{"compound": "Co1 Nb6 Pt1", "space_group": "Pm-3, No. 200", "method": "DFT-r2SCAN", "volume per atom [Å^3/atom]": 16.8}
{"compound": "Co2 Ga2 Se5", "space_group": "P-3m1, No. 164", "system": "at 1.5 GPa", "method": "optB88-vdW", "volume per atom [Å^3/atom]": 20.9}